ZnTa2O6 (space group P42/mnm) | HSEsol | calculated band gap: 4.35 eV; vs experiment: ZnTa2O6 (Pbcn): band gap = 4.36 eV
NiSbTi (space group P4/nmm, #129) | HSE06 | calculated band gap: 0.00 eV